HSE06 predicts that NaGaH$_3$ in #12 has a net moment of 0.00 μB/atom.
r²SCAN predicts that K3PrO3 in C2/m (remark: 4f moments left out) has a net moment of 0.00 μB/atom.
PBEsol gives LaAl2Ge2 in P-3m1 a net moment of 0.00 μB/atom.
r²SCAN predicts that BaLu$_2$Si$_2$ in #164 has a net moment of 0.00 μB/atom.
PBEsol predicts that Rb$_3$(OH)$_3$·2H$_2$O in #6 has a net moment of 0.00 μB/atom.
r²SCAN gives Li$_2$MnF$_4$ in #65 (remark: the magnetic order is undecided) a net moment of 0.00 μB/atom.
r²SCAN predicts that LiScAl$_2$O$_5$ in #63 has a net moment of 0.00 μB/atom.
r²SCAN gives MnFeCo2B2 in Fmm2 a net moment of 1.30 μB/atom.
r²SCAN predicts that KClO$_3$ in #62 has a net moment of 0.00 μB/atom.
r²SCAN predicts that Ta$_2$ON$_2$ in #62 has a net moment of 0.00 μB/atom.
r²SCAN predicts that YPtIn$_4$ in #63 has a net moment of 0.00 μB/atom.
r²SCAN predicts that YNi2Al3 in P6/mmm has a net moment of 0.00 μB/atom.
r²SCAN+D4 gives SeIBr in Pna21 a net moment of 0.00 μB/atom.
r²SCAN+rVV10 gives FeOCl in #74 a net moment of 0.00 μB/atom.
HSE06 gives cubic RbMnF$_3$ a net moment of 0.00 μB/atom.
r²SCAN+rVV10 predicts that AlPO$_4$ in #12 has a net moment of 0.00 μB/atom.
PBE predicts that TiFe5Si4 in Immm has a net moment of 0.00 μB/atom.
r²SCAN gives LaPtCu$_4$ in #216 a net moment of 0.00 μB/atom.
r²SCAN+rVV10 gives ZrCl$_4$ in #13 a net moment of 0.00 μB/atom.
r²SCAN+rVV10 gives Tl2TeCl6 in P21/c a net moment of 0.00 μB/atom.
r²SCAN+rVV10 predicts that La$_2$InSe$_4$Cl in #55 has a net moment of 0.00 μB/atom.
r²SCAN predicts that Cs3RbPb4 in Cmcm has a net moment of 0.00 μB/atom.
r²SCAN gives Eu$_3$Ga$_2$ in #15 a net moment of 4.36 μB/atom.
PBEsol gives HoAu$_2$Si$_2$ in #139 (remark: 4f moments left out) a net moment of 0.00 μB/atom.
r²SCAN gives CsAu$_2$Sb in #227 a net moment of 0.00 μB/atom.
r²SCAN+rVV10 gives hexagonal AuCd2Te3Tl in P63/mmc a net moment of 0.00 μB/atom.
r²SCAN+U gives Na$_2$Ni$_2$MnCl$_8$ in #12 a net moment of 0.00 μB/atom.
r²SCAN predicts that TlAuF$_2$ in #140 has a net moment of 0.00 μB/atom.
PBEsol predicts that Ba2PbSnO6 in Fm-3m has a net moment of 0.00 μB/atom.
r²SCAN predicts that Fe(OH)$_2$F in #1 has a net moment of 0.00 μB/atom.
r²SCAN predicts that K$_2$MgSi in #63 has a net moment of 0.00 μB/atom.
r²SCAN+U predicts that MgNi$_2$(BO$_3$)$_2$ in #10 has a net moment of 0.00 μB/atom.